{"compound": "Ni2Si", "space_group": "Pnma", "system": "Cl on Ni's site, the 4c Ni site whose nearest neighbor is Si at 2.29 Å", "method": "RPBE + defect scattering theory", "remark": "not checked against measurements", "orientationally averaged specific residual resistivity (dilute limit) [μΩ cm per at.%]": 38.8}
{"compound": "one platinum atom on a suspended hexagonal BN single layer containing a double vacancy", "system": "adsorbed state, relaxed", "method": "r²SCAN+rVV10", "q_Bader(Pt) [e]": -0.01, "μ_Pt (Hirshfeld) [μB]": 0.90, "total magnetic moment [μB]": 2, "closest Pt–N distance [Å]": 2.05, "closest Pt–B distance [Å]": 2.06}
{"compound": "Ir self-diffusion along the coincidence interface of Ir(111) with TiN(001)", "system": "matched at 16:11 surface cells, rotated by 4.3°, TiN strained by 3.6% and 0.3%", "method": "DFT-r2SCAN", "remark": "this method missed its lab check; an idealized interface", "v_Ir migration energy, [1̄01] direction [eV]": 1.69, "v_Ir migration energy, [12̄1] direction [eV]": 1.69, "iridium self-interstitial migration barrier, [1̄01] direction [eV]": 1.38, "iridium self-interstitial migration barrier, [12̄1] direction [eV]": 1.38}
{"compound": "perovskite-type BaZrO₃ in which calcium replaces 2 of the barium atoms in 8 formula units", "system": "Pmm2 structure, single quasi-random cell, no applied stress, pseudo-cubic axes a, b, c from shortest to longest", "method": "DFT (LDA)", "remark": "the same calculation in PBEsol on the r2SCAN+rVV10 structure missed its lab check", "high-frequency dielectric constant along a": 4.87, "electronic dielectric constant ε_∞ along b": 4.86, "high-frequency dielectric constant along c": 4.93}
{"compound": "alpha-Al₂O₃", "space_group": "R3̄c, rhombohedral", "system": "Ga replacing Al (Ga_Al), M_tot = 1 μ_B at q = -1, M_tot = 0 μ_B at q = -2", "method": "HISS + one-dimensional multiphonon theory with HSE06 coupling", "remark": "one charge is never the lowest (negative U); such values missed their lab check badly, and real capture can be far faster", "direct multiphonon-emission cross section for conduction-band electron capture at 300 K, q = -1 [cm²]": 9.4e-16}
{"compound": "gas-phase reaction Pb(NEtMe)2 → Pb(NEtMe) + NEtMe", "method": "CCSD(T)//PBE0-D3(BJ)", "remark": "not checked against measurements", "enthalpy of bond dissociation at 298 K [kJ/mol]": 196.1}
{"compound": "isolated neutral He–He atom pair", "system": "lowest state identified, atoms colliding head-on, vs. initial relative kinetic energy", "method": "scalar-relativistic Hartree-Fock", "remark": "the same calculation in r2SCAN missed its lab check on noble gases' repulsion below 80 eV", "minimum approach distance at an energy of 1 eV [Å]": 1.349, "minimum approach distance at an energy of 3 eV [Å]": 1.081, "minimum approach distance at an energy of 10 eV [Å]": 0.776, "minimum approach distance at an energy of 30 eV [Å]": 0.4838, "minimum approach distance at an energy of 100 eV [Å]": 0.2308, "minimum approach distance at an energy of 300 eV [Å]": 0.1156}
{"compound": "monolayer GaSe-type AlS on a polar monolayer of CuInP2S6", "system": "√3×√3 on 1×1 cells, rotated by 30°, the polar layer strained to fit, the polar layer's dipole away from GaSe-type AlS, which lies on its side without the Cu", "method": "optB86b-vdW", "remark": "not checked against measurements", "valence band edge referenced to the upper vacuum level [eV]": -6.323, "CB edge position vs. top vacuum level [eV]": -4.894}
{"compound": "bare (110) face of molybdenum", "system": "reaction MoO2Cl2 → MoO2Cl2* (between the inhibitors) at a full inhibitor layer of C6H6 (bound by C6H6 → C6H5* + ½ H2; 2.6 per nm²), 1.54 nm² surface unit cell, gas-phase pressure of 10 Pa", "method": "transition-state theory on optB88-vdW//r²SCAN+rVV10", "remark": "not checked against measurements; from a constrained structure, not a true saddle; the inhibitors move aside, over an unknown barrier; the product can fall back, so it assumes a further step that takes 1 s; the top may be a constrained point on the way into the layer; with estimated vibrations", "log10 of the site-normalized net reaction rate in s⁻¹ at 250 °C, with competing channels neglected": 3.1, "log10 of the site-normalized net reaction rate in s⁻¹ at 400 °C, with competing channels neglected": -0.7, "log10 of the site-normalized net reaction rate in s⁻¹ at 550 °C, with competing channels neglected": -3.2}
{"compound": "gas-phase reaction NH3 + Si(OCH3)(OSiH3)3 → Si(OH)(OSiH3)3 + CH3NH2", "system": "second reactant: a molecular model of a methoxy group; surface modeled: silica", "method": "ωB97M-V//ωB97X-D3(BJ)", "remark": "not checked against measurements", "enthalpy of activation at 298 K (singlet pathway, from separated reactants) [kJ/mol]": 285.7}
{"compound": "a-Ga-Zn-O (cation ratio Ga:Zn = 5:1)", "system": "Ga atom (bonded to 4 O; 3.91 Å from the defect) at interstitial H (charge +1; as a hydroxyl; nearest metals Ga at 2.4 Å, Ga at 2.6 Å, Ga at 2.6 Å, Ga at 2.8 Å and Ga at 3.4 Å)", "method": "DFT-r2SCAN", "remark": "not checked against measurements; a learned potential made the glass; includes a lasting rearrangement of the glass; without the cell's charged background, about 0.2 eV higher per unit of positive charge; with the core hole its sign may differ", "Ga 1s BE shift (initial state only) vs. mean Ga BE of the defect-free film [eV]": -0.18, "initial-state Ga 1s core-level binding energy shift relative to the same atom in the defect-free structure [eV]": -0.08}
{"compound": "low quartz (SiO₂)", "system": "interstitial H atom neighboring Hf replacing Si (Hᵢ–Hf_Si), charge +1, atom: Hf with 4 O at 1.90 to 2.09 Å, part of the defect", "method": "DFT-r2SCAN", "ground-state q_Bader(Hf) [e]": 2.59}
{"compound": "gaseous CF2ClI⁻", "system": "doublet, anion of: chlorodifluoroiodomethane", "method": "ωB97X-D3(BJ)", "F-C-I bond angle [degrees]": 109}
{"compound": "rutile-based superlattice of TiO₂ and HfO₂ layered parallel to the (100) plane", "system": "3 and 1 cation planes in turn, stress-free, space group P2, the ideal rutile cell's axes, single domain at 0 K and fixed strain", "method": "DFT-PBEsol", "remark": "the same calculation in r2SCAN+rVV10 missed its lab check; the cell is polar, so this may be a frozen ferroelectric's response; undoped rutile TiO2 comes out much too soft", "out-of-plane dielectric constant between fields of ±1 MV/cm": 63.4, "out-of-plane polarisation induced by a field of 1 MV/cm [μC/cm2]": 5.52, "volumetric energy density on charging to 1 MV cm⁻¹ perpendicular to the layer planes [J/cm³]": 2.73}
{"compound": "Mg-Zr co-doped h-BN-like AlN (8.33% Mg, 8.33% Zr of cation sites), constrained to be planar", "system": "fully relaxed, single Al₄₀Mg₄Zr₄N₄₈ SQS", "method": "DFT-PBEsol", "remark": "not checked against measurements", "a-axis lattice parameter [Å]": 3.360, "lattice constant c [Å]": 4.234}
{"compound": "SiCl₄ adsorbed on hydroxylated monoclinic HfO₂(1̄11), with 2.3 terminal OH, 2.3 bridging OH and 2.3 H₂O per nm²", "system": "coverage 0.76 per nm², reacted: split into SiCl3 (on Hf and O) and Cl (unbound), 1 Si-Cl bond opened", "method": "HSE06-D3//r²SCAN+rVV10", "remark": "not checked against measurements; other products may be lower", "adsorption energy with surface reaction, referenced to the gas-phase molecule (exothermic negative) [eV]": -2.82}
{"compound": "Ge-I", "system": "interstitial O atom neighboring an interstitial H atom (Oᵢ–Hᵢ), at the measured lattice, charge +1, C2 symmetry", "method": "DFT-HSE06", "O–H bond length at the defect (64-site supercell, single k-point) [Å]": 0.972}
{"compound": "Si₀.₅Ge₀.₅(100)-(2×1) with its dimer atoms each bearing one H", "system": "etch step (*Ge)(*GeH)(*Si)SiH + HF(g) → (*Ge)(*GeH)(*Si)SiF + H2(g) (HF replacing H), site with one Si atom initially bonded to one H (1.49 Å), one Si (2.36 Å) and two Ge (2.40, 2.45 Å), 1.22 nm² surface cell", "method": "ωB97M-V//r²SCAN+rVV10 with a CCSD(T) cluster correction", "remark": "r2SCAN+rVV10 missed its lab check on barriers; one random arrangement of the alloy", "barrier height measured from the adsorbed state [eV]": 1.62, "transition-state energy relative to the separated reactants [eV]": 1.43, "reverse barrier from the adsorbed products [eV]": 2.43, "overall activation barrier including product desorption (maximum energy increase from any state to a subsequent one) [eV]": 1.62}
{"compound": "reaction Co(CH2CHCH2)(CO)3(g) + 2 SiHCl3(g) + 1/2 H2(g) → CoSi(s) + SiCl4(g) + 3/2 C2H4(g) + 3 CO(g) + 2 HCl(g)", "method": "optB88-vdW//rev-vdW-DF2", "remark": "this method missed its lab check, putting depositions too far uphill", "electronic reaction energy ΔE_r [eV]": 3.22, "thermodynamic driving force as ΔG of reaction at 200 °C, each gas at 1 bar [eV]": 0.43, "thermodynamic driving force as ΔG of reaction at 300 °C, each gas at 1 bar [eV]": -0.11, "thermodynamic driving force as ΔG of reaction at 400 °C, each gas at 1 bar [eV]": -0.64}
{"compound": "gas-phase reaction Ti(NHEt)(NMe2)3 → TiH(NMe2)3 + HN=CHMe", "method": "transition-state theory on PBE0-D3(BJ)", "remark": "not checked against measurements; the saddle lies below the separated products", "log10 of the high-pressure-limit unimolecular rate constant k∞ in s⁻¹ at 200 °C": -8.4, "log10 of the high-pressure-limit unimolecular rate constant k∞ in s⁻¹ at 300 °C": -4.6, "log10 of the high-pressure-limit unimolecular rate constant k∞ in s⁻¹ at 400 °C": -2.0}
{"compound": "isolated system of one neutral silicon atom and one neutral chlorine atom", "system": "zero of energy at infinitely separated atoms, lowest electronic state obtained", "method": "scalar-relativistic LDA", "remark": "not checked against measurements", "two-body interaction energy at 0.4 Å separation [eV]": 1141.8, "two-body interaction energy at 0.45 Å separation [eV]": 828.7, "two-body interaction energy at 0.5 Å separation [eV]": 611.5, "two-body interaction energy at 0.6 Å separation [eV]": 354.3, "two-body interaction energy at 0.7 Å separation [eV]": 221.1, "two-body interaction energy at 0.8 Å separation [eV]": 146.1}
{"compound": "amorphous In-Ga-Zn-O (In:Ga:Zn = 1:1:2)", "system": "O atom (bonded to 1 Ga and 2 Zn; 1.86 Å from the defect) at an O vacancy holding two H (charge +2; as one H on metal and a hydroxyl; the missing O was bonded to 2 In and 2 Zn; nearest metals Zn at 1.8 Å, In at 2.1 Å, In at 2.4 Å, Zn at 3.0 Å and Ga at 3.4 Å)", "method": "DFT-r2SCAN", "remark": "not checked against measurements; a learned potential made the glass; without the cell's charged background, about 0.2 eV higher per unit of positive charge; with the core hole its sign may differ", "O 1s BE shift (initial state only) vs. mean O BE of the defect-free film [eV]": -0.35, "initial-state O 1s core-level binding energy shift relative to the same atom in the defect-free structure [eV]": 0.33}
{"compound": "β-Si₃N₄", "space_group": "P6₃/m, hexagonal", "system": "Ga replacing Si (Ga_Si), M_tot = 1 μ_B at q = 0, M_tot = 0 μ_B at q = -1", "method": "HISS", "remark": "such barriers missed their lab check, and real ones can be far lower", "Marcus barrier for valence-band hole capture by the -1 charge state [eV]": 0.00}
{"compound": "Cl adatom on C₆H₆-precovered, Si-terminated Mo₃Si(110) (3.0 C₆H₆ per nm²)", "system": "periodic surface cell of 2.03 square nanometres", "method": "rev-vdW-DF2", "remark": "this method missed its lab check on clean surfaces", "binding energy to the surface (negative if bound) [eV]": -3.51}
{"compound": "amorphous WO₃ with 4.1 OH/nm² (model of the native oxide on W)", "system": "(cyclopentadienyl)tris(dimethylamido)hafnium adsorbed, 1.46 nm² periodic slab model", "method": "transition-state theory on HSE06-D3(BJ)//r²SCAN+rVV10", "remark": "not checked against measurements; one patch of a glass that a learned potential made", "Arrhenius activation energy of molecular desorption at 250 °C [eV]": 1.40, "base-10 logarithm of the rate constant for desorption of the intact molecule in s⁻¹ at 150 °C": 4.9, "base-10 logarithm of the rate constant for desorption of the intact molecule in s⁻¹ at 250 °C": 8.1, "base-10 logarithm of the rate constant for desorption of the intact molecule in s⁻¹ at 350 °C": 10.2, "base-10 logarithm of the rate constant for desorption of the intact molecule in s⁻¹ at 450 °C": 11.8}
{"compound": "*CHCHCHCHCHO + *O → *CHCHCCHCHO + *OH on Ru(0001)", "method": "harmonic transition-state theory on RPBE//rev-vdW-DF2", "log10 of the forward reaction rate per site in s⁻¹ at unit coverages and 200 °C": -1.4, "log10 of the forward reaction rate per site in s⁻¹ at unit coverages and 300 °C": 1.2, "log10 of the forward reaction rate per site in s⁻¹ at unit coverages and 400 °C": 3.0, "common logarithm of the rate constant of the back reaction in s⁻¹ per site, at 300 °C and unit coverages": 3.9}
{"compound": "lutetium-doped tetragonal ZrO₂ (space group P42/nmc) with Lu on 6.25% of its cation sites and compensating vacancies on 1.56% of its O sites", "system": "fully relaxed, single Zr₃₀Lu₂O₆₃ SQS", "method": "HSE06 on r²SCAN+rVV10 geometries", "remark": "not checked against measurements", "calculated bandgap (counting any defect levels) [eV]": 5.6}
{"compound": "4H-SiC", "system": "C vacancy neighboring Cl replacing C (V_C–Cl_C), C(h)–C(h) pair, M = 0 μB (q = +1), M = 1 μB (q = 0)", "method": "DFT-r2SCAN", "remark": "the carrier changes its orbital on the way; from an extrapolated curve; such barriers missed their lab check, and real ones can be far lower", "E_b,n (classical, CC diagram, q = +1 before capture) [eV]": 0.00}
{"compound": "NiO(acac)* → NiO* + acac* on Ni(111)", "system": "acac: acetylacetonate", "method": "harmonic transition-state theory on rev-vdW-DF2", "remark": "this method missed its lab check on barriers; the saddle has no imaginary mode on a rigid slab; DFT didn't follow the whole path", "log10 of the forward rate coefficient in s⁻¹ at 200 °C": 4.0, "log10 of the forward rate coefficient in s⁻¹ at 300 °C": 5.4, "log10 of the forward rate coefficient in s⁻¹ at 400 °C": 6.4, "common logarithm of the rate constant of the back reaction in s⁻¹ per site, at 300 °C and unit coverages": 11.1}
{"compound": "near-interface Si dangling bond with two Si and one Ge back-bonds at SiO₂ on Si-strained Si₀.₅Ge₀.₅(001)", "system": "0.8 Å into the Si0.5Ge0.5 from interface 2, total charge 0, reaction: Si• + H2O → Si-OH + H", "method": "HISS", "remark": "one path at one site in one model; the bonds that change differ from those named; the released atom ends up bonded, not free; an end point may not be fully relaxed; not checked against measurements", "forward energy barrier [eV]": 1.22, "reverse energy barrier [eV]": 1.68, "energy change of the reaction (products minus reactants) [eV]": -0.45}
{"compound": "amorphous In-Ga-Zn oxide (In:Ga:Zn = 3:1:1)", "system": "O atom (neighbours Ga at 1.86 Å (which has 4 O), Zn at 1.96 Å (3 O), Zn at 2.08 Å (4 O), In at 2.16 Å (5 O); 2.44 Å from the defect) at an O vacancy holding two H (charge 0; as two H on metals; the missing O was bonded to 2 In and 2 Zn; nearest metals Zn at 1.9 Å, In at 2.2 Å, Zn at 2.5 Å, In at 2.5 Å and Zn at 3.0 Å)", "method": "LAK ΔSCF on r²SCAN geometries", "remark": "not checked against measurements; a learned potential made the glass", "ΔBE(O 1s) relative to the O mean in the defect-free film [eV]": 0.82}
{"compound": "aqueous cleavage of the Hf-O bond of Hf(OH)3-OY(OH)2(H2O) (a cluster model of doped or mixed HfO2) by HF with H3O⁺", "system": "reactants plus 3 explicit H2O, preformed etchant complex conc. 1 M, incoming group attaches to the metal first", "method": "r²SCAN-D4/SMD//B3LYP-D4", "remark": "this method missed its lab check; includes the metal's uptake of water; the metal may hold too few waters; forms with a further bridge, which can be much lower, were left out", "relative Gibbs energy of the pre-reactive complex (25 °C, separated reactants as zero) [kJ/mol]": -179.9, "activation free energy from the separated reactants to the first transition state (Hf–F bond formation) at 25 °C [kJ/mol]": -148.1, "relative Gibbs energy of intermediate 1 (bond intact, new group other than H2O on the metal center, 25 °C, separated reactants = 0) [kJ/mol]": -215.3, "free energy of the second transition state (2 hydrogen transfers) with respect to the isolated reactants at 25 °C [kJ/mol]": -180.3, "relative Gibbs energy ΔG of INT2 (bond uncleaved, incoming non-water group bound to the metal, 25 °C, separated reactants as zero) [kJ/mol]": -183.2, "Gibbs free energy of TS3 (Hf-O bond cleavage) relative to the separated reactants at 25 °C [kJ/mol]": -176.5}